r²SCAN run on LaAcNb2O8 [I-4] finished: me* = 3.90 m0
r²SCAN run on Y2ScZn3 [P-3m1] finished: formation enthalpy = -0.38 eV per atom